Calculated properties

An O atom (neighbours Zn at 1.99 Å (which has 4 O), Zn at 2.01 Å (4 O), Zn at 2.03 Å (3 O), Zn at 2.04 Å (4 O); 3.33 Å from the defect) at an O vacancy holding two H (charge 0; as two H on metals; the missing O was bonded to 2 In and 2 Zn; nearest metals Zn at 1.9 Å, Zn at 2.3 Å, In at 2.4 Å, In at 2.6 Å and Zn at 2.7 Å) in amorphous In-Zn oxide (In:Zn = 1:3) was studied in HSE06 on r²SCAN geometries (remark: such values missed their lab check; a learned potential made the glass; includes a lasting rearrangement of the glass), where its quadrupole coupling C_Q of ¹⁷O equals 4.17 MHz and its field-gradient asymmetry η equals 0.55.

MoOF4 adsorbed on amorphous Al₂O₃ film surface with an areal OH density of 7.2/nm² (A = 1.11 nm² per cell) was studied in HSE06-D3(BJ)//r²SCAN+rVV10 (remark: not checked against measurements; one patch of a glass that a learned potential made; the reference surface relaxed to a lower form; the slab has a lower form), where its molecular adsorption energy (negative if bound) equals -2.10 eV.

Within HISS, Cr on Si's site in beta-Si3N4 (space group P63/m) (net spin 1 μB at charge +1 and 2 μB at charge 0) (remark: such values missed their lab check) is found to have an emission width at 0 K (electron capture at charge +1) of 0.65 eV.

PtCl₂(CO) + H₂O → PtH(OH)Cl₂(CO) (gas phase, oxidative addition) was studied in r²SCAN-D4//ωB97X-D3(BJ) (remark: the same calculation in ωB97M-V missed its lab check on activation energies), where its activation enthalpy at 298 K (from separated reactants, singlet path) equals 58.4 kJ/mol.

The Alᵢ defect in 2H-MoS₂ (space group P6₃/mmc, no. 194) (μi = μi(pure element) for every species) was studied in r²SCAN+rVV10 with HSE06 band edges (remark: a lower state may be missing; not checked against measurements), where its formation energy with Fermi level in mid gap equals 1.23 eV and its most stable charge with Fermi level in mid gap equals 1 e.

self-trapped holes (peroxide, charge state +2) in amorphous In-Ga-O (In:Ga = 1:2) (located within a few Å of an O atom contributing to the VBM, whose bonds to In were originally 2.02, 2.08 and 2.12 Å long) was studied in r2SCAN (remark: a learned potential made the glass; not checked against measurements, and a related check on crystals missed; one site in one model), where its transition level below conduction band (+2/0) equals 1.71 eV and its transition level above valence band (+2/0) equals 0.17 eV.

Within transition-state theory on CCSD(T)//PBE0-D3(BJ), the gas-phase reaction ZnH(OH) → Zn + H2O (remark: not checked against measurements) is found to have a log10 of the high-pressure rate constant in s⁻¹ (200 °C) of -16.0, a log10 of the high-pressure rate constant in s⁻¹ (300 °C) of -10.7 and a log10 of the high-pressure rate constant in s⁻¹ (400 °C) of -7.0.

AlF₂I(a) → AlF₂(a) + I(a) on NiAl(110)-Al/Ni was studied in rev-vdW-DF2, where its Al-I distance in the transition state (breaking bond) equals 4.02 Å, its magnitude of the transition state's imaginary frequency (rigid slab) equals 20 cm-1, its net Bader charge on the adsorbate in the transition state equals -0.29 e and its zero-point correction to the forward barrier equals -0.01 eV.